Computed values

In the lab, Cu3AsS4 (enargite, Pmn21) shows a density of 4.45 g/cm³ (specific gravity). Within r²SCAN, Cu3AsS4 [Fmm2] is found to have a lattice parameter a of 7.433 Å, a b lattice parameter of 7.437 Å, a length of lattice vector c of 10.47 Å, a D_calc of 4.517 g/cm3, a mean nearest-neighbour distance of 2.265 Å and an average distance between Cu and its 4 nearest neighbours of 2.280 Å.
A neutral Ta-on-Ir antisite (Ta_Ir) (next to 12 Ir) in TaIr7 [Fm-3m] (32-site supercell) was studied in HSE, where its density of electronic states g(E) within roughly 0.4 eV on either side of the Fermi level equals 0.549 states/eV per atom.
Within GGA-PBEsol, Mg2GaPN4 [Pmn21] is found to have a compression modulus of 164 GPa.
ScHf2Zr4Ti [P4/mmm] was studied in HSE, where its density of electronic states g(E) within roughly 0.4 eV on either side of the Fermi level equals 1.128 states/eV per atom.
Within GGA-PBEsol, HfZrW2C4 (010) [C2/m] (d_slab = 6.3 Å) (remark: doubtful) is found to have a density of electronic states g(E) within roughly 0.2 eV on either side of the Fermi level of 0.473 states/eV per atom.
Within HSE, Rb2PdCl3I (110) [Amm2] (d_slab = 10.3 Å) is found to have an electron affinity (EA) of 3.5 eV.
Mo incorporated on the Ti sublattice (Mo_Ti) in TiCu4 [I4/m] (1-in-6 replacement) was studied in r²SCAN, where its substitutional energy equals 2.1 eV.
Within HSE, N substituting for O (site 1 of 2) in Cu4O3 [I41/amd] (16.7% N) is found to have a density of electronic states g(E) within roughly 0.4 eV on either side of the Fermi level of 0.131 states/eV per atom, a spin polarization near the Fermi level of 96.89 %, a net magnetic moment of the simulation cell (spin only) of 3 Bohr magnetons and a maximum site-projected spin moment of 0.599 Bohr magnetons.
Within B3LYP, S incorporated on the I sublattice (S_I) (site 1 of 2) in CuFeBr2I2 [P1] (1-in-8 replacement) is found to have a theoretical largest spacing between adjacent energy levels near the Fermi level of 1.548 eV, a theoretical energy gap between occupied and unoccupied states of 1.548 eV, a net magnetic moment of the simulation cell (spin only) of 1 Bohr magnetons and a maximum site-projected spin moment of 3.823 Bohr magnetons.
Na6OTe2 [P-3m1] was studied in HSE, where its theoretical electronic band gap equals 2.2 eV.
A neutral O vacancy (6-fold site) in Sr2RuZnO6 [I4/m] (40-atom cell, from the pure elements) was studied in GAM (remark: doubtful: it includes the strain energy of another functional's geometry), where its formation energy E_f equals 1.0 eV.
A neutral vacancy on the Rh sublattice (v_Rh) (14-fold site) in Mg2VRh5B2 [P4/mbm] (relative to the pure elements, supercell of 40 atoms) was studied in PET-OMat-S (machine-learned potential) (remark: doubtful: a label or description may not fit the structure that was computed), where its formation energy E_f equals 2.4 eV.